Computed values

crystal, symmetry, system, method, remark, result
SnHg3Se4 (100), I-42m, d_slab = 6.3 Å, hybrid DFT (HSE06), -, theoretical smallest direct gap 2.350 eV
rutile NiF2, P42/mnm, "antimony substitutional on nickel, 1 of 8 replaced", N12, "doubtful: the moment doesn't fit the electron count, so bands are partly filled on this k-mesh", net spin moment of the cell 1.616 μB; largest spin moment on one atom 1.530 μB
Ba2WO5, Pnma, "titanium substitutional on tungsten, 1 of 4 replaced", r2SCAN+D3(BJ)-ATM, -, net spin moment of the cell 2 μB; largest spin moment on one atom 0.706 μB
Mg4NiAu2 (10-10), R-3m, d_slab = 6.4 Å, hybrid DFT (HSE06), -, theoretical band gap 0.0 eV